Computed values

Task: estimate the DFT (PBE) result for Co4GeSn (P-6m2).
Answer: calculated density 9.232 g/cc, avg. NN distance rNN 2.423 angstrom, a-axis lattice constant 4.163 angstrom, c 5.117 angstrom and mean distance d_avg of the 11 nearest atoms from the Sn site 2.619 angstrom

Q: What does DFT (PBEsol) give for KTiPBr2 (P-6m2)?
A: The calculated density is 3.328 g/cc, the avg. NN distance rNN is 2.621 angstrom, the a-axis lattice constant is 4.162 angstrom, the c is 9.236 angstrom and the mean distance d_avg of the 5 nearest atoms from the Ti site is 2.470 angstrom.